Computed values

ωB97M-V/SMD//B3LYP-D4 predicts that the wet-etch reaction in which aqueous F⁻ breaks the Si-Si bond of silicon modeled as a Si(SiH3)(OH)2-SiH3 cluster (6 further explicit waters, etchant at 1 mol/L, associative path) (remark: this method missed its lab check) has an electronic energy of the reactant complex relative to the isolated reactants of -61.8 kJ/mol, an electronic energy of TS1 (Si–F bond formation) relative to the isolated reactants of -36.9 kJ/mol, a ΔEel (separated reactants → INT1 adduct) of -52.6 kJ/mol, an Eel(TS2, Si–Si breaking) − Eel(separated reactants) of -25.3 kJ/mol, an electronic energy of the second intermediate (bond cleaved, new group on the central atom) relative to the separated reactants of -35.9 kJ/mol and an E_elec(TS3, H transfer) − ΣE_elec(isolated reactants) of -28.2 kJ/mol.
ωB97M-V/SMD//B3LYP-D4 gives the cleavage of the Si–N bond by aqueous H2PO4⁻ in the Si(CH2SiH3)(OH)2-NHSiH3 cluster model of SiCN (3 further explicit waters, etchant at 1 mol/L, associative path) (remark: this method missed its lab check) an electronic energy of the reactant complex relative to the isolated reactants of -50.5 kJ/mol, an electronic energy of TS1 (Si–O bond formation) relative to the isolated reactants of -2.7 kJ/mol, an electronic energy of the adduct intermediate relative to the separated reactants of -64.5 kJ/mol, an electronic energy of TS2 (Si-N bond cleavage) relative to the separated reactants of -59.1 kJ/mol and an electronic energy of the exit-channel complex relative to the separated-reactant asymptote of -94.4 kJ/mol.
ωB97M-V/SMD//B3LYP-D4 gives the aqueous cleavage of the Si-P bond of SiF3-PH2 (a cluster model of phosphorus-doped silicon) by F⁻ (3 further explicit waters, etchant at 1 mol/L, associative path) (remark: this method missed its lab check) an electronic energy of the reactant complex relative to the isolated reactants of -17.1 kJ/mol, a ΔEel (separated reactants → INT1 adduct) of -95.3 kJ/mol, a TS2 electronic energy referenced to the free reactants (Si-O bond-forming step) of -77.0 kJ/mol, a ΔE_elec of INT2 (adduct) vs. separated reactants of -92.1 kJ/mol, an electronic energy of the third transition state relative to the separated reactants, Si-P breaks and 3 H transfers of -37.6 kJ/mol and an electronic energy of the exit-channel complex relative to the separated-reactant asymptote of -173.1 kJ/mol.
ωB97M-V/SMD//B3LYP-D4 predicts that the aqueous cleavage of the Ti-O bond of Ti(OH)3-OTi(OH)3 (a cluster model of TiO2) by water (6 further explicit waters, in pure water, hydrolysis) (remark: this method missed its lab check; includes the metal's uptake of water; the metal may hold too few waters; forms with a further bridge, which can be much lower, were left out) has an electronic energy of the reactant complex relative to the isolated reactants of -94.7 kJ/mol, a ΔE_elec(TS, Ti–O cleavage) vs. separated reactants of -65.0 kJ/mol and an electronic energy of the exit-channel complex relative to the separated-reactant asymptote of -62.8 kJ/mol.
ωB97M-V/SMD//B3LYP-D4 predicts that the aqueous cleavage of the Si-O bond of Si-OH at a bridgehead of the cage Si(OSiH2O)3SiH (a cluster model of SiO2) by water (3 further explicit waters, in pure water, associative path) (remark: this method missed its lab check) has an electronic energy of the reactant complex relative to the isolated reactants of -35.3 kJ/mol, an electronic energy of TS1 (Si–O bond formation) relative to the isolated reactants of -7.6 kJ/mol, a ΔEel (separated reactants → INT1 adduct) of -12.1 kJ/mol, an electronic energy of the second transition state (2 hydrogen transfers) with respect to the isolated reactants of 20.1 kJ/mol, a ΔE_elec of INT2 (adduct) vs. separated reactants of 15.4 kJ/mol and an electronic energy of TS3 (2 H transfers) relative to the separated reactants of 20.3 kJ/mol.
ωB97M-V/SMD//B3LYP-D4 predicts that the wet-etch step in which aqueous F⁻ breaks the Al-N bond of the AlN cluster model AlF2(H2O)-NHAl(OH)2(H2O) (3 further explicit waters, etchant at 1 mol/L, a path on which the metal first binds the new group) (remark: this method missed its lab check; includes the metal's uptake of water; the metal may hold too few waters; forms with a further bridge, which can be much lower, were left out) has an electronic energy of the reactant complex relative to the isolated reactants of -110.1 kJ/mol, an electronic energy of the first saddle point (Al–F bond making with 2 H transfers) relative to the separated-reactant asymptote of -67.1 kJ/mol, an electronic energy change from separated reactants to the intermediate in which the metal has gained a ligand other than water and the bond is still intact of -131.9 kJ/mol, an electronic energy of TS2 (Al-N bond cleavage) relative to the separated reactants of -71.1 kJ/mol and an electronic energy of the exit-channel complex relative to the separated-reactant asymptote of -152.7 kJ/mol.
ωB97M-V/SMD//B3LYP-D4 predicts that the combined attack of H3PO4 and H3O⁺ on a Si(CH3)(OH)2-NHSiH3 cluster representing SiCN with Si–N bond rupture in aqueous medium (3 further explicit waters, etchant at 1 mol/L, its parts already together, associative path) (remark: this method missed its lab check) has an electronic energy of the reactant complex relative to the isolated reactants of -76.5 kJ/mol, an electronic energy of TS1 (Si–O bond formation) relative to the isolated reactants of -47.3 kJ/mol, an electronic energy of the adduct intermediate relative to the separated reactants of -82.2 kJ/mol, an electronic energy of TS2 (Si-N bond cleavage) relative to the separated reactants of -72.4 kJ/mol and an electronic energy of the exit-channel complex relative to the separated-reactant asymptote of -128.8 kJ/mol.
ωB97M-V/SMD//B3LYP-D4 predicts that the aqueous cleavage of the Si-Si bond of SiH(SiH3)2-SiH3 (a cluster model of silicon) by water (1 further explicit water, in pure water, direct path with no adduct) (remark: this method missed its lab check) has an electronic energy of the reactant complex relative to the isolated reactants of -14.6 kJ/mol and an electronic energy of the exit-channel complex relative to the separated-reactant asymptote of -64.9 kJ/mol.
ωB97M-V/SMD//B3LYP-D4 gives the aqueous cleavage of the Ge-Si bond of GeH2F-SiH3 (a cluster model of SiGe) by water (3 further explicit waters, in pure water, direct path with no adduct) (remark: this method missed its lab check) an electronic energy of the reactant complex relative to the isolated reactants of -24.8 kJ/mol, an electronic energy of the transition state with respect to the isolated reactants, Ge-O bond forming while Ge-Si breaks with transfer of 3 H of 129.9 kJ/mol and an electronic energy of the exit-channel complex relative to the separated-reactant asymptote of -40.9 kJ/mol.
ωB97M-V/SMD//B3LYP-D4 predicts that the wet-etch step in which aqueous F⁻ breaks the Si-O bond of the SiO2 cluster model Si(OSiH3)F2-OSiH3 (no further explicit waters, etchant at 1 mol/L, associative path) (remark: this method missed its lab check; with so few waters the separated reactants lie too high, so the etchant seems too reactive) has an electronic energy of the reactant complex relative to the isolated reactants of -2.4 kJ/mol, an electronic energy of TS1 (Si–F bond formation) relative to the isolated reactants of -4.0 kJ/mol, an electronic energy of the adduct intermediate relative to the separated reactants of -130.5 kJ/mol and an electronic energy of the exit-channel complex relative to the separated-reactant asymptote of 2.3 kJ/mol.
ωB97M-V/SMD//B3LYP-D4 gives the aqueous cleavage of the Si-Si bond of SiF3-SiH(SiH3)2 (a cluster model of silicon) by HF2⁻ (3 further explicit waters, etchant at 1 mol/L, associative path) (remark: this method missed its lab check) an electronic energy of the reactant complex relative to the isolated reactants of -36.5 kJ/mol, an electronic energy of the first transition structure (Si–F formation accompanied by H transfer) measured from the reactants at infinite separation of -36.1 kJ/mol, a ΔEel (separated reactants → INT1 adduct) of -85.7 kJ/mol, an electronic energy of transition state 2 with respect to the isolated reactants, Si-F formation and H transfer of -67.3 kJ/mol, a ΔE_elec of INT2 (adduct) vs. separated reactants of -95.2 kJ/mol and an electronic energy of the third transition state relative to the separated reactants (Si-Si breaks and 2 H transfers) of -50.1 kJ/mol.
ωB97M-V/SMD//B3LYP-D4 predicts that the aqueous cleavage of the Si-F bond of Si(OH)3-F by water (6 further explicit waters, in pure water, associative path) (remark: this method missed its lab check) has an electronic energy of the reactant complex relative to the isolated reactants of -58.9 kJ/mol, an electronic energy of TS1 (Si–O bond formation) relative to the isolated reactants of -35.9 kJ/mol, a ΔEel (separated reactants → INT1 adduct) of -38.9 kJ/mol, an electronic energy of the second transition state (hydrogen transfer) with respect to the isolated reactants of -22.0 kJ/mol, a ΔE_elec of INT2 (adduct) vs. separated reactants of -23.3 kJ/mol and an electronic energy of the silicon–fluorine bond cleavage transition state (TS3) referenced to the infinitely separated reactants of -0.6 kJ/mol.
ωB97M-V/SMD//B3LYP-D4 predicts that the aqueous cleavage of the Ga-O bond of Ga(OH)2(H2O)-OSn(OH)3 (a cluster model of an oxide of In, Ga, Zn or Sn, such as IGZO or ITO) by H2O2 (keeping its O-O bond) (3 further explicit waters, etchant at 1 mol/L, a path on which the metal first binds the new group) (remark: this method missed its lab check; includes the metal's uptake of water; the metal may hold too few waters; forms with a further bridge, which can be much lower, were left out) has an electronic energy of the reactant complex relative to the isolated reactants of -147.9 kJ/mol, an electronic energy of the first transition structure (Ga–O formation accompanied by H transfer) measured from the reactants at infinite separation of -108.0 kJ/mol, an electronic energy of TS2 (Ga-O bond cleavage) relative to the separated reactants of -98.4 kJ/mol and an electronic energy of the exit-channel complex relative to the separated-reactant asymptote of -108.8 kJ/mol.
ωB97M-V/SMD//B3LYP-D4 gives the cleavage of the Si–O bond by aqueous HF2⁻ in the Si(OSiH3)(OH)2-OSiH3 cluster model of SiO2 (1 further explicit water, etchant at 1 mol/L, associative path) (remark: this method missed its lab check; with so few waters the separated reactants lie too high, so the etchant seems too reactive) an electronic energy of the reactant complex relative to the isolated reactants of -49.8 kJ/mol, an electronic energy of TS1 (Si–F bond formation) relative to the isolated reactants of -27.7 kJ/mol, an electronic energy of the adduct intermediate relative to the separated reactants of -45.0 kJ/mol, an electronic energy of TS2 (Si-O bond cleavage and H transfer) relative to the separated reactants of -32.0 kJ/mol and an electronic energy of the exit-channel complex relative to the separated-reactant asymptote of -59.3 kJ/mol.
ωB97M-V/SMD//B3LYP-D4 gives peroxyacetic acid/HF oxidation of the Ge-Ge bond in Ge(GeH3)2(OH)-GeH3, a cluster model of germanium, in water (3 further explicit waters, etchant at 1 mol/L, its parts already together, multistep oxidation) (remark: this method missed its lab check) an electronic energy of the reactant complex relative to the isolated reactants of -48.5 kJ/mol, an electronic energy of the adduct intermediate relative to the separated reactants of -41.6 kJ/mol and an electronic energy of the exit-channel complex relative to the separated-reactant asymptote of -424.9 kJ/mol.
ωB97M-V/SMD//B3LYP-D4 predicts that the aqueous cleavage of the Si-Si bond of Si(NH2)3-SiH3 (a cluster model of silicon-rich nitride) by HF2⁻ (3 further explicit waters, etchant at 1 mol/L, associative path) (remark: this method missed its lab check) has an electronic energy of the reactant complex relative to the isolated reactants of -49.2 kJ/mol, an electronic energy of TS1 (Si–F bond formation) relative to the isolated reactants of -50.6 kJ/mol, a ΔEel (separated reactants → INT1 adduct) of -110.0 kJ/mol, a TS2 electronic energy referenced to the free reactants (Si-F bond-forming step) of -46.4 kJ/mol, a ΔE_elec of INT2 (adduct) vs. separated reactants of -85.0 kJ/mol and an electronic energy of the third transition state relative to the separated reactants (Si-Si breaks) of -54.0 kJ/mol.
ωB97M-V/SMD//B3LYP-D4 gives the SiF3-N(SiH3)2 + H2O reaction in aqueous solution (Si–N cleavage, silicon nitride cluster model) (6 further explicit waters, in pure water, associative path) (remark: this method missed its lab check) an electronic energy of the reactant complex relative to the isolated reactants of -24.1 kJ/mol, a ΔEel (separated reactants → INT1 adduct) of -59.6 kJ/mol, an electronic energy of the second transition state (hydrogen transfer) with respect to the isolated reactants of -61.1 kJ/mol, a ΔE_elec of INT2 (adduct) vs. separated reactants of -67.7 kJ/mol, an E_elec(TS3, H transfer) − ΣE_elec(isolated reactants) of -32.3 kJ/mol and an electronic energy of the adduct (third intermediate) referenced to the infinitely separated reactants of -57.2 kJ/mol.
ωB97M-V/SMD//B3LYP-D4 gives the aqueous reaction of water with the Sc2O3 model cluster Sc(OH)2(H2O)-OSc(OH)2(H2O) that breaks the Sc–O bond (3 further explicit waters, in pure water, hydrolysis) (remark: this method missed its lab check; includes the metal's uptake of water; the metal may hold too few waters; forms with a further bridge, which can be much lower, were left out) an electronic energy of the reactant complex relative to the isolated reactants of -136.1 kJ/mol, a ΔE_elec(TS, Sc–O cleavage) vs. separated reactants of -100.9 kJ/mol and an electronic energy of the exit-channel complex relative to the separated-reactant asymptote of -101.4 kJ/mol.
ωB97M-V/SMD//B3LYP-D4 predicts that the aqueous-phase Si–N bond cleavage of Si(OSiH3)2(NH2)–NHSiH3 (silicon oxynitride cluster) by F⁻ in the presence of NH4⁺ (3 further explicit waters, etchant at 1 mol/L, its parts already together, associative path) (remark: this method missed its lab check) has an electronic energy of the reactant complex relative to the isolated reactants of -39.2 kJ/mol, an electronic energy of TS1 (Si–F bond formation) relative to the isolated reactants of -36.3 kJ/mol, a ΔEel (separated reactants → INT1 adduct) of -59.2 kJ/mol, an electronic energy of the second transition state (hydrogen transfer) with respect to the isolated reactants of -36.2 kJ/mol, a ΔE_elec of INT2 (adduct) vs. separated reactants of -69.6 kJ/mol and an electronic energy of the third transition state (formation of the Si–O bond) with respect to the isolated reactants of -36.5 kJ/mol.
ωB97M-V/SMD//B3LYP-D4 gives the cleavage of the Sn–O bond by aqueous HF2⁻ in the Sn(OH)3-OSn(OH)3 cluster model of SnO2 (3 further explicit waters, etchant at 1 mol/L, a path on which the metal first binds the new group) (remark: this method missed its lab check; includes the metal's uptake of water; the metal may hold too few waters; forms with a further bridge, which can be much lower, were left out) an electronic energy of the reactant complex relative to the isolated reactants of -162.9 kJ/mol, an electronic energy of the first transition structure (Sn–F formation accompanied by H transfer) measured from the reactants at infinite separation of -165.1 kJ/mol, an electronic energy of INT1 (scissile bond intact, new group other than water bound to the metal) relative to the isolated reactants of -200.5 kJ/mol and a TS2 electronic energy referenced to the free reactants (Sn-F bond-forming step) of -175.8 kJ/mol.
ωB97M-V/SMD//B3LYP-D4 predicts that the aqueous cleavage of the Si-O bond of Si(OSiH3)2(SiH3)-OSiH3 (a cluster model of silicon's native oxide) by HF with H3O⁺ (3 further explicit waters, etchant at 1 mol/L, its parts already together, associative path) (remark: this method missed its lab check) has an electronic energy of the reactant complex relative to the isolated reactants of -35.3 kJ/mol.
ωB97M-V/SMD//B3LYP-D4 predicts that the aqueous oxidation of the Ge-Ge bond of GeH2(OH)-GeH3 (a cluster model of germanium) by ClO⁻ (3 further explicit waters, etchant at 1 mol/L, multistep oxidation) (remark: this method missed its lab check) has an electronic energy of the reactant complex relative to the isolated reactants of -41.6 kJ/mol, an electronic energy of the adduct intermediate relative to the separated reactants of -36.1 kJ/mol, an electronic energy of the second transition state relative to the separated reactants (Ge-O forms, Ge-Ge breaks and O-Cl breaks) of 25.7 kJ/mol and an electronic energy of the exit-channel complex relative to the separated-reactant asymptote of -411.6 kJ/mol.
ωB97M-V/SMD//B3LYP-D4 predicts that the cleavage of the Al–N bond by aqueous OH⁻ in the Al(OH)F(H2O)-NHAl(OH)2(H2O) cluster model of AlN (3 further explicit waters, etchant at 1 mol/L, hydrolysis) (remark: this method missed its lab check; includes the metal's uptake of water; the metal may hold too few waters; forms with a further bridge, which can be much lower, were left out) has an electronic energy of the reactant complex relative to the isolated reactants of -148.1 kJ/mol, a ΔE_elec(TS, Al–N cleavage) vs. separated reactants of -94.8 kJ/mol and an electronic energy of the exit-channel complex relative to the separated-reactant asymptote of -191.0 kJ/mol.
ωB97M-V/SMD//B3LYP-D4 gives the Si–O bond-breaking reaction in aqueous H2F3⁻ etching of strained SiO2, modeled at Si(OH)2-O in the ring cluster Si(OH)2O(SiH2O) (3 further explicit waters, etchant at 1 mol/L, associative path) (remark: this method missed its lab check) an electronic energy of the reactant complex relative to the isolated reactants of -58.4 kJ/mol, an electronic energy of TS1 (Si–F bond formation) relative to the isolated reactants of -44.6 kJ/mol, an electronic energy of the adduct intermediate relative to the separated reactants of -99.5 kJ/mol, an electronic energy of TS2 (Si-O bond cleavage and H transfer) relative to the separated reactants of -103.9 kJ/mol and an electronic energy of the exit-channel complex relative to the separated-reactant asymptote of -180.2 kJ/mol.
ωB97M-V/SMD//B3LYP-D4 predicts that the aqueous oxidation of the Ge-Ge bond of GeH3-GeH3 (a cluster model of germanium) by H2SO5 (3 further explicit waters, etchant at 1 mol/L, its parts already together, one-step oxidation) (remark: this method missed its lab check) has an electronic energy of the reactant complex relative to the isolated reactants of -15.7 kJ/mol and an electronic energy of the exit-channel complex relative to the separated-reactant asymptote of -405.2 kJ/mol.
ωB97M-V/SMD//B3LYP-D4 predicts that the aqueous cleavage of the Si-C bond of Si(OH)2-CH2 in the ring Si(OH)2CH2(SiH2CH2)2 (a cluster model of SiC or SiCO) by HF (3 further explicit waters, etchant at 1 mol/L, associative path) (remark: this method missed its lab check) has an electronic energy of the reactant complex relative to the isolated reactants of -32.3 kJ/mol, an electronic energy of the first saddle point (Si–F bond making with 2 H transfers) relative to the separated-reactant asymptote of 29.9 kJ/mol, an electronic energy of the adduct intermediate relative to the separated reactants of 14.8 kJ/mol, an electronic energy at the second saddle point (breaking Si···C bond, 2 transfers of H) with the separated reactants taken as zero of 116.0 kJ/mol and an electronic energy of the exit-channel complex relative to the separated-reactant asymptote of -137.3 kJ/mol.
ωB97M-V/SMD//B3LYP-D4 gives the aqueous cleavage of the In-O bond of In(OH)2(H2O)-OGa(OH)2(H2O) (a cluster model of an oxide of In, Ga, Zn or Sn, such as IGZO or ITO) by H2O2 (keeping its O-O bond) (3 further explicit waters, etchant at 1 mol/L, a path on which the metal first binds the new group) (remark: this method missed its lab check; includes the metal's uptake of water; the metal may hold too few waters; forms with a further bridge, which can be much lower, were left out) an electronic energy of the reactant complex relative to the isolated reactants of -118.2 kJ/mol.
ωB97M-V/SMD//B3LYP-D4 predicts that the aqueous reaction of water with the SiGe model cluster Si(OH)F2-GeH3 that breaks the Si–Ge bond (3 further explicit waters, in pure water, associative path) (remark: this method missed its lab check) has an electronic energy of the reactant complex relative to the isolated reactants of -31.0 kJ/mol, an electronic energy of the first saddle point (Si–O bond making with 2 H transfers) relative to the separated-reactant asymptote of 3.0 kJ/mol, a ΔEel (separated reactants → INT1 adduct) of -28.0 kJ/mol, an electronic energy of TS2 (Si-Ge bond cleavage) relative to the separated reactants of 28.0 kJ/mol, an electronic energy of the second intermediate (bond cleaved, new group on the central atom) relative to the separated reactants of 10.9 kJ/mol and an electronic energy of TS3 (2 H transfers) relative to the separated reactants of 15.6 kJ/mol.
ωB97M-V/SMD//B3LYP-D4 predicts that the aqueous cleavage of the Si-N bond of Si(OSiH3)2(NH2)-NHSiH3 (a cluster model of silicon oxynitride) by HO2⁻ (keeping its O-O bond) (3 further explicit waters, etchant at 1 mol/L, associative path) (remark: this method missed its lab check) has an electronic energy of the reactant complex relative to the isolated reactants of -39.1 kJ/mol, a ΔEel (separated reactants → INT1 adduct) of -74.0 kJ/mol, an electronic energy of the second transition state (hydrogen transfer) with respect to the isolated reactants of -38.3 kJ/mol, a ΔE_elec of INT2 (adduct) vs. separated reactants of -46.3 kJ/mol, an electronic energy of the silicon–nitrogen bond cleavage transition state (TS3) referenced to the infinitely separated reactants of -33.2 kJ/mol and an electronic energy of the exit-channel complex relative to the separated-reactant asymptote of -86.5 kJ/mol.
ωB97M-V/SMD//B3LYP-D4 gives rupture of the silicon–carbon bond of the low-k organosilicate model compound Si(OH)3-CH3 by HF in an aqueous medium (no further explicit waters, etchant at 1 mol/L, associative path) (remark: this method missed its lab check) an electronic energy of the reactant complex relative to the isolated reactants of -30.0 kJ/mol, an electronic energy of the first transition structure (Si–F formation accompanied by H transfer) measured from the reactants at infinite separation of 54.5 kJ/mol, an electronic energy of the adduct intermediate relative to the separated reactants of 7.6 kJ/mol, an electronic energy of TS2 (Si-C bond cleavage and H transfer) relative to the separated reactants of 121.4 kJ/mol and an electronic energy of the exit-channel complex relative to the separated-reactant asymptote of -140.7 kJ/mol.
ωB97M-V/SMD//B3LYP-D4 predicts that the aqueous cleavage of the Si-Si bond of Si(NH2)3-SiH3 (a cluster model of silicon-rich nitride) by water (3 further explicit waters, in pure water, associative path) (remark: this method missed its lab check) has an electronic energy of the reactant complex relative to the isolated reactants of -40.8 kJ/mol, an electronic energy of the first transition structure (Si–O formation accompanied by H transfer) measured from the reactants at infinite separation of 20.4 kJ/mol, a ΔEel (separated reactants → INT1 adduct) of -76.4 kJ/mol, an Eel(TS2, Si–Si breaking) − Eel(separated reactants) of -15.7 kJ/mol, an electronic energy of the second intermediate (bond cleaved, new group on the central atom) relative to the separated reactants of -27.8 kJ/mol and an E_elec(TS3, H transfer) − ΣE_elec(isolated reactants) of -17.9 kJ/mol.
ωB97M-V/SMD//B3LYP-D4 gives the aqueous cleavage of the Si-Si bond of SiH2-SiH2 in the ring SiH2(SiH2)4 (a cluster model of amorphous silicon) by water (3 further explicit waters, in pure water, direct path with no adduct) (remark: this method missed its lab check) an electronic energy of the reactant complex relative to the isolated reactants of -28.7 kJ/mol, an electronic energy of the first transition state relative to the separated reactants (Si-O forms, Si-Si breaks and 2 H transfers) of 75.1 kJ/mol, an electronic energy ΔE of the intermediate (scissile bond broken, incoming group attached to the center) with respect to the free reactants of 55.6 kJ/mol, an electronic energy of the second transition state (2 hydrogen transfers) with respect to the isolated reactants of 71.3 kJ/mol and an electronic energy of the exit-channel complex relative to the separated-reactant asymptote of -89.9 kJ/mol.